## orthorhombic nickel monosilicide [No. 62], ε_[100] = -2%, uniaxial
HSE06 hybrid DFT results
calculated E_gap: 0.00 eV
measured: unstrained NiSi (Pnma): band gap = 0 eV (metallic, no gap)

## Al₂Ga₂N₃As [No. 6]
LAK results
remark: doubtful: it includes the strain energy of another functional's geometry
E_f: -0.66 eV atom⁻¹